one additional Cl atom incorporated in an amorphous W2N matrix (in one cell, at the most stable site, with nearby atoms W 2.54, W 2.56, W 2.63, N 2.79, N 2.82, W 3.00, W 3.13, W 3.17 Å away) was studied in r²SCAN (remark: a most stable site has a host atom moved to another place, and a lower one may have been missed; a learned potential made the glass), where its lowest of the three Cl vibrational frequencies with host atoms fixed equals 190 cm-1, its Cl vibrational frequency (host atoms fixed, middle of three modes) equals 200 cm-1 and its vibrational frequency ν_max of Cl (highest of 3 modes, fixed host) equals 273 cm-1.